DFT results

harmonic transition-state theory on rev-vdW-DF2 run on the reaction CH2C(C)CC(CH)CH2* → CH2C(C)CC(CH)CH* + H* on Ru(10-15) (remark: this method missed its lab check on barriers) finished: log10(k1/s⁻¹), forward step, T = 200 °C = 4.1, log10(k1/s⁻¹), forward step, T = 300 °C = 5.6, log10(k1/s⁻¹), forward step, T = 400 °C = 6.8, log10 of the reverse rate constant in s⁻¹ at 300 °C, per site at unit coverages = 7.8
harmonic transition-state theory on RPBE//rev-vdW-DF2 run on CH2NH2* dissociation to CHNH2* and H* on the Mo/N termination of β-Mo2N(001) (remark: the program warned about an electronic state) finished: log10(k1/s⁻¹), forward step, T = 200 °C = 4.2, log10(k1/s⁻¹), forward step, T = 300 °C = 5.6, log10(k1/s⁻¹), forward step, T = 400 °C = 6.7